First-principles data

LaRh2B2C (I4/mmm) (on the lattice of LaNi2B2C) was studied in PBE, where its mean density of states in a window of roughly ±0.2 eV centred on E_F equals 0.340 states/eV per atom, its polarization-averaged intraband plasma energy equals 4.682 eV, its basal-plane Drude plasma energy ħω_p equals 4.829 eV, its ħω_p,c equals 4.373 eV, its direction-averaged ρλ equals 12.85 10⁻¹⁶ Ω m² and its product of resistivity and electron mean free path in the ab plane equals 12.21 10⁻¹⁶ Ω m².

Within r²SCAN, L12 AgPt3 (Pm-3m) is found to have a mean density of states in a window of roughly ±0.2 eV centred on E_F of 0.903 states/eV per atom.

Within LDA, Zr2CN (R-3m) (under biaxial strain of +1% in the (0001) plane) is found to have a mean density of states in a window of roughly ±0.2 eV centred on E_F of 0.258 states/eV per atom and an average electron speed at the Fermi level of 8.041 10⁵ m/s.

Within PBE, ZnSiN2 (R3m) (+1.5% biaxial strain in the (0001) plane) is found to have an elastic strain energy of 5.541 meV/atom and a direction-averaged in-plane stress σ_ip (positive for tension) of 5.499 GPa.

Within PBE+D3(BJ), In4P3As (R3m) (under biaxial strain of -2% in the (0001) plane) is found to have an elastic strain energy of 8.842 meV/atom and a direction-averaged in-plane stress σ_ip (positive for tension) of -2.738 GPa.

Within rigid-ion Morse (force field), SnGeO4 (Cmmm) (under biaxial strain of +2% in the (001) plane) is found to have an elastic strain energy of 11.97 meV/atom and a direction-averaged in-plane stress σ_ip (positive for tension) of 8.711 GPa.

Within PBEsol, Hf2SiC (P4/mmm) is found to have a mean density of states in a window of roughly ±0.2 eV centred on E_F of 0.165 states/eV per atom and an average electron speed at the Fermi level of 4.555 10⁵ m/s.

RbTe2Se6 (R-3m) (pressure: 2 GPa) was studied in r²SCAN, where its volume per atom equals 32.8 Å3/atom.